DFT results

Within r2SCAN-D4//ωB97X-D3(BJ), the gas-phase dissociative ionization e⁻ + Rh(C5Me5)(CO)2 → Rh(C5Me5)(CO)⁺ + CO + 2 e⁻ (remark: not checked against measurements) is found to have a thermochemical reaction threshold ΔE(0 K) of 8.47 eV.
Within rev-vdW-DF2//r2SCAN+rVV10, an inhibitor layer of ethanethiol (bound by EtSH → C2H5S* + ½ H2) on bare W(110) slab (simulation cell cross-section 1.48 nm²) (remark: r2SCAN+rVV10 missed its lab check on layers' densities and losses) is found to have a stepwise reaction energy per added molecule for a coverage increase from 4.7 to 5.4 molecules/nm² of -1.75 eV.
A vacancy of Hf next to a vacancy of O in HfSiO4 (I41/amd) (charge -3, spin 1/2, about Cs symmetry, nucleus: Hf with 8 O at 2.11 to 2.26 Å, 3.65 Å from the atom with the most spin) was studied in r2SCAN on HSE06 geometries (remark: the isotropic part lacks core polarization), where its ¹⁷⁷Hf isotropic hyperfine parameter a_iso equals 31.6 MHz and its ¹⁷⁷Hf anisotropic hyperfine parameter b (A∥ = a + 2b) equals 2.15 MHz.
gaseous TiMeCl2 (name: dichloro(methyl)titanium) was studied in ωB97M-V without VV10//ωB97X-D3(BJ) (remark: not checked against measurements), where its mean static electronic polarizability volume α′ equals 11.7 Å³.
An In atom (with a share of the trapped electrons; neighbours O at 2.10, 2.21, 2.26 and 2.60 Å; nearest metal In at 2.86 Å; 4.55 Å from the defect) at interstitial H (charge -1; as a hydroxyl; nearest metals Zn at 2.4 Å, Zn at 2.5 Å, In at 2.6 Å, In at 2.6 Å and In at 3.1 Å) in In-Ga-Zn oxide (amorphous, 5:1:6 metal atomic ratio) was studied in HSE06 on r2SCAN geometries (remark: such values missed their lab check, which had only other elements; a learned potential made the glass; it may ionize in a larger cell; metals trap two of the electrons, and in HSE06 such forms are almost never as stable as charge +1; includes a lasting rearrangement of the glass), where its ¹¹⁵In quadrupolar coupling constant C_Q equals -347 MHz and its EFG asymmetry parameter η equals 0.16.
A W atom (bonded to 3 O at 2.09 to 2.23 Å and 4 W at 2.74 to 3.27 Å; in the electrode's outer plane) in a stack of amorphous HfO₂ capacitor with W(110) electrodes and 6.2 excess O atoms per nm² was studied in DFT (r2SCAN) (remark: one small model of the interface; the stack has a lower, rebuilt form), where its ground-state atoms-in-molecules (AIM) charge on W equals 0.74 e.
α-PbO2-type TiO2 with 2 Zn for Ti and 4 Ta for Ti in 12 formula units (lowest arrangement found, stress-free, space group P-1) was studied in HSE06 on r2SCAN+rVV10 geometries (remark: not checked against measurements; the α-PbO2-type cell's phonons weren't tested), where its calculated E_gap equals 4.6 eV.
electron ionization of gaseous CH₂FCN with neutral loss of CH₂F to leave CN⁺ and 2 free electrons (parent molecule: fluoroacetonitrile) was studied in ωB97M-V//ωB97X-D3(BJ), where its thermochemical reaction threshold ΔE(0 K) equals 19.06 eV.
Within B2GP-PLYP-D3(BJ)//ωB97X-D3(BJ), the gas-phase dissociative ionization e⁻ + AlHCl2 → AlHCl + Cl⁺ + 2 e⁻ (remark: not checked against measurements) is found to have a thermochemical reaction threshold ΔE(0 K) of 17.88 eV.
Zn(C₂H₅)* + MoOF₄* → Zn(C₂H₅)F* + MoOF₃* on Mo(110) was studied in rev-vdW-DF2 (remark: this method missed its lab check; only an estimate, as no saddle converged), where its Ea relative to separately adsorbed reactants equals 0.99 eV.
the aqueous complexation of [Zn(H₂O)₆]²⁺ by C₂H₈N₂ yielding [Zn(C₂H₈N₂)(H₂O)₄]²⁺ + 2 H₂O (ligand, in any protonation state: ethylenediamine) was studied in r2SCAN-D4/SMD//B3LYP-D4 with no outer waters (remark: the same calculation in ωB97M-V/SMD missed its lab check; the method's mean absolute error on like measurements is 8.8 log units), where its log10 of the stability constant at 25 °C equals 11.1.
Within optB88-vdW//r2SCAN+rVV10, the reaction RuO4 → RuO4* (between the inhibitors) at a full inhibitor layer of ethanethiol (bound by EtSH → C2H5S* + ½ H2; 6.3 per nm²) on bare Ru(0001) slab (simulation cell cross-section 1.57 nm²) (remark: not checked against measurements; the inhibitors move aside, over an unknown barrier) is found to have an E(adsorbed products) − E(separated reactants) of -2.07 eV.
a vacuum-separated Hf₀.₅Zr₀.₅O₂ (010) slab containing 2 cation planes and constructed from the non-centrosymmetric orthorhombic structure (space group Pca2_1) (c as the polar axis, Hf and Zr alternating plane by plane, 2 O removed from each face of the 27 Å² slab cell with 2 F added for each one) was studied in PBEsol on r2SCAN+rVV10 geometries (remark: not checked against measurements), where its bulk energy of the parent phase with respect to monoclinic P21/c bulk equals 55.2 meV per cation.
An O atom (bonded to 2 In and 1 Ga; 3.03 Å from the defect) at interstitial H (charge +1; as a hydroxyl; nearest metals Ga at 2.3 Å, In at 2.6 Å, Ga at 2.6 Å, Zn at 2.7 Å and Ga at 2.9 Å) in amorphous InGaZnO4 was studied in DFT (r2SCAN) (remark: such values missed their lab check; a learned potential made the glass), where its electric quadrupole coupling constant C_Q of the O-17 nucleus equals 4.18 MHz and its EFG asymmetry parameter η equals 0.42.
Within HSE06 ΔSCF on r2SCAN+rVV10 geometries, a surface O atom (bonded to Zn, and to Si of the adsorbate; 0.1 Å above the adsorbate-free surface's top heavy atom) beside the adsorbed product of the step O-H* + SiH2Cl2 → O-SiH2Cl* + HCl on hydroxyl-terminated wurtzite ZnO(0001) with bridging OH at a surface density of 5.6 nm⁻² (surface coverage 0.92 nm⁻²) (remark: its lab check passed, but had no case like this; the slab has an unscreened polarization field; the slab's own field lowers the top's lines by roughly 0.2 eV against the substrate's; the product may have lower forms) is found to have an EB(O 1s) (adsorbate-free surface E_vac = 0, calibrated to one experimental line) of 534.07 eV and a ΔBE(O 1s) vs. the substrate peak of 0.95 eV.
La–Ge co-doped polar o-phase ZrO₂ (Pca2_1) with La on 12.5% and Ge on 6.25% of cation sites, compensated by vacancies on 3.12% of O sites (zero external stress, one Zr₂₆La₄Ge₂O₆₂ SQS supercell, one domain, index 1 for the long axis and 3 for the polar axis, pointing along P relative to fluorite) was studied in r2SCAN+rVV10 (remark: not checked against measurements; the polar phase is strongly distorted; a more distorted form of the stress-free polar phase is lower), where its elastic modulus C11 equals 240 GPa, its elastic modulus C22 equals 330 GPa, its elastic modulus C33 equals 326 GPa, its elastic modulus C23 equals 120 GPa, its elastic modulus C13 equals 85 GPa and its elastic modulus C12 equals 110 GPa.